First-principles data

Within harmonic transition-state theory on RPBE//rev-vdW-DF2, the reaction Ru(dmpd)2* + H* → Ru(dmpd)* + Hdmpd* on Ru(10-15) (Hdmpd: 2,4-dimethyl-1,3-pentadiene, dmpd: 2,4-dimethylpentadienyl) (remark: only an estimate, as no saddle converged) is found to have a log10(k_f/s⁻¹) at 200 °C, per site at unit coverages of -2.6, a log10(k_f/s⁻¹) at 300 °C, per site at unit coverages of 0.3, a log10(k_f/s⁻¹) at 400 °C, per site at unit coverages of 2.3 and a log₁₀(k_−1/s⁻¹), reverse step, per site with θ = 1 for each reacting adsorbate, T = 300 °C of -19.3. the step MoO2Br2* + B* → MoO2Br* + BBr* on Mo(110) with a preadsorbed B coverage of 23.2 nm⁻² (in-plane cell area 1.12 nm²) was studied in harmonic transition-state theory on rev-vdW-DF2 (remark: this method missed its lab check on clean surfaces' barriers; only an estimate, as no saddle converged; may be too fast, as any rise to the separated fragments isn't counted), where its log10(k_f/s⁻¹) at 200 °C, per site at unit coverages equals 12.1, its log10(k_f/s⁻¹) at 300 °C, per site at unit coverages equals 12.0 and its log10(k_f/s⁻¹) at 400 °C, per site at unit coverages equals 11.9. Within harmonic transition-state theory on rev-vdW-DF2, the reaction Rh(cyclo[CH2CHCHCHCHCH])(EtCp)* → Rh(EtCp)* + cyclo[CH2CHCHCHCHCH]* on Rh(111) (remark: this method missed its lab check on barriers; an earlier saddle may be higher) is found to have a log10 of the forward rate constant in s⁻¹ at 200 °C of 6.2, a log10 of the forward rate constant in s⁻¹ at 300 °C of 7.4, a log10 of the forward rate constant in s⁻¹ at 400 °C of 8.2 and a log₁₀(k_−1/s⁻¹), reverse step, per site with θ = 1 for each reacting adsorbate, T = 300 °C of 3.2. the surface step CHCHCCH* + O* → CHCCHC* + OH* on the (211) face of iridium was studied in harmonic transition-state theory on r2SCAN+rVV10//rev-vdW-DF2 (remark: the same calculation in rev-vdW-DF2 missed its lab check on barriers), where its log10(k_f/s⁻¹) at 200 °C, per site at unit coverages equals -0.9, its log10(k_f/s⁻¹) at 300 °C, per site at unit coverages equals 1.6, its log10(k_f/s⁻¹) at 400 °C, per site at unit coverages equals 3.4 and its log₁₀(k_−1/s⁻¹), reverse step, per site with θ = 1 for each reacting adsorbate, T = 300 °C equals 3.3. Within harmonic transition-state theory on optB88-vdW//rev-vdW-DF2, B–C bond cleavage (BC* → B* + C*) on the Al termination of Al3Ti(110) (remark: the same calculation in rev-vdW-DF2 missed its lab check on barriers; the saddle has no imaginary mode on a rigid slab; the surface itself rearranges) is found to have a log10 of the forward rate constant in s⁻¹ at 200 °C of -6.7, a log10 of the forward rate constant in s⁻¹ at 300 °C of -3.3 and a log10 of the forward rate constant in s⁻¹ at 400 °C of -0.8. the reaction SiI* → I* + Si* on Mo/Si-terminated tetragonal MoSi2(110) was studied in harmonic transition-state theory on r2SCAN+rVV10//rev-vdW-DF2 (remark: the same calculation in rev-vdW-DF2 missed its lab check on barriers; no saddle, as the path falls straight to the products), where its log10 of the forward rate constant in s⁻¹ at 200 °C equals 12.3, its log10 of the forward rate constant in s⁻¹ at 300 °C equals 12.3, its log10 of the forward rate constant in s⁻¹ at 400 °C equals 12.2 and its log₁₀(k_−1/s⁻¹), reverse step, per site with θ = 1 for each reacting adsorbate, T = 300 °C equals 8.7. the reaction Ni(cyclo[C(CHCH3)CHCHCHCH])(EtCp)* → Ni(EtCp)* + cyclo[C(CHCH3)CHCHCHCH]* on Ni-terminated δ-Ni2Si(100) (axes b < a < c) was studied in harmonic transition-state theory on RPBE//rev-vdW-DF2 (remark: the saddle has no imaginary mode on a rigid slab; the barrier may be too low, as DFT didn't follow the whole path), where its log10 of the forward rate constant in s⁻¹ at 200 °C equals 5.6, its log10 of the forward rate constant in s⁻¹ at 300 °C equals 6.8, its log10 of the forward rate constant in s⁻¹ at 400 °C equals 7.7 and its log₁₀(k_−1/s⁻¹), reverse step, per site with θ = 1 for each reacting adsorbate, T = 300 °C equals 2.7. the reaction cyclo[CH2CH2CH2CHCH]* → cyclo[CH2CH2CHCHCH]* + H* on Co(0001) was studied in harmonic transition-state theory on r2SCAN+rVV10//rev-vdW-DF2 (remark: the same calculation in rev-vdW-DF2 missed its lab check on barriers), where its log10 of the forward rate constant in s⁻¹ at 200 °C equals 8.3, its log10 of the forward rate constant in s⁻¹ at 300 °C equals 9.1, its log10 of the forward rate constant in s⁻¹ at 400 °C equals 9.7, its log₁₀(k_−1/s⁻¹), reverse step, per site with θ = 1 for each reacting adsorbate, T = 300 °C equals 8.0 and its log10 of the reactive sticking coefficient at 300 °C equals 0.0. Within harmonic transition-state theory on optB88-vdW//rev-vdW-DF2, Al–ligand bond scission in Al(N(CH3)2)3* giving Al(N(CH3)2)2* + N(CH3)2* on the Al/Sc termination of Al3Sc(111) (remark: the same calculation in rev-vdW-DF2 missed its lab check on barriers) is found to have a log10 of the forward rate constant in s⁻¹ at 200 °C of 7.2, a log10 of the forward rate constant in s⁻¹ at 300 °C of 8.2, a log10 of the forward rate constant in s⁻¹ at 400 °C of 8.9, a log₁₀(k_−1/s⁻¹), reverse step, per site with θ = 1 for each reacting adsorbate, T = 300 °C of 7.9 and a log10 of the reactive sticking coefficient at 300 °C of 0.0. the reaction Ni(Cp)* + H* → Ni* + CpH* on Si-terminated NiSi2(111) was studied in harmonic transition-state theory on optB88-vdW//rev-vdW-DF2 (remark: the same calculation in rev-vdW-DF2 missed its lab check on barriers; the saddle is only one stage's, and another may be higher; DFT didn't follow the whole path), where its log10(k_f/s⁻¹) at 200 °C, per site at unit coverages equals -2.9, its log10(k_f/s⁻¹) at 300 °C, per site at unit coverages equals -0.3, its log10(k_f/s⁻¹) at 400 °C, per site at unit coverages equals 1.5 and its log₁₀(k_−1/s⁻¹), reverse step, per site with θ = 1 for each reacting adsorbate, T = 300 °C equals 0.9.